Computed values

Mo2O8W [No. 164], (0001)-plane biaxial strain: +3%, cell clamped out of plane
functional: r2SCAN+rVV10
electronic DOS in a window of about ±0.4 eV centered on the Fermi energy: 0.298 states/eV per atom
average of the two in-plane principal stresses (tension taken as positive): 5.890 GPa

V3Zn6Al2Ga [C2/m], -1.5% biaxial strain in the (001) plane
functional: r2SCAN+SOC
electronic DOS in a window of about ±0.4 eV centered on the Fermi energy: 0.321 states/eV per atom
energy difference ΔE with respect to the unstrained lattice: 5.885 meV/atom
average of the two in-plane principal stresses (tension taken as positive): -4.796 GPa

Mo2S8WZr [No. 187]
functional: HSEsol+SOC
electronic DOS in a window of about ±0.4 eV centered on the Fermi energy: 0.106 states/eV per atom

Cu2Te3Zr [No. 12], at 2 gigapascals
functional: r2SCAN+rVV10+SOC
electronic DOS in a window of about ±0.4 eV centered on the Fermi energy: 0.109 states/eV per atom

Au4Nb [No. 87]
functional: PBEsol
electronic DOS in a window of about ±0.4 eV centered on the Fermi energy: 0.764 states/eV per atom

La6P4SSe [No. 12]
functional: HSE06
electronic DOS in a window of about ±0.4 eV centered on the Fermi energy: 0.240 states/eV per atom
mixing energy relative to La3P2S and La3P2Se in the P-3m1 structure: 2.668 meV/atom

La3Lu2S3Se3Y [No. 8]
functional: r2SCAN
electronic DOS in a window of about ±0.4 eV centered on the Fermi energy: 0.431 states/eV per atom

BiInO2Y6 [No. 225]
functional: MS-B86bl
electronic DOS in a window of about ±0.4 eV centered on the Fermi energy: 0.855 states/eV per atom
mixing energy relative to Y3InO and Y3BiO in the Pm-3m structure: 3.690 meV/atom